Computed values

F12Mg2Ni3 (space group R-3, #148) was studied in r2SCAN+U (remark: the magnetic order is undecided), where its magnetic moment per atom equals 0.24 μ_B/atom.

Within r²SCAN, ErLiS2 (space group R-3m, #166) is found to have a V/N of 19.9 Å^3/atom.